1. germanium (Fd-3m), tensile loading in the [111] direction, uniaxial stress state: HSE06 on r²SCAN geometries (remark: on a coarse k-mesh that may miss the band edges) bandgap at the r2SCAN peak stress 0.00 eV
2. lithium niobate (R3c), LiNbO3 prototype, fully relaxed shear in the (0001)[2-1-10] slip system: HSE06 on r²SCAN geometries (remark: on a coarse k-mesh that may miss the band edges) bandgap at the r2SCAN peak stress 4.92 eV
3. SiC (P63mc), 4H polytype: r²SCAN (remark: on a k-mesh that may miss the band edges) computed band gap energy E_g 2.61 eV [measured: SiC (α, P63mc): band gap 3.0 eV (300 K)]
4. silicon (Fd-3m), ordered alloy with tin at a site fraction x = 1/8 on the silicon sublattice, P-43m Si7Sn cell, zero net charge, (111)[11-2] shear deformation with all other strains free to relax: HSE06 on r²SCAN geometries (remark: on a coarse k-mesh that may miss the band edges) band gap at the r2SCAN peak stress (highest occupied to lowest unoccupied level, zero if the solute adds carriers) 0.00 eV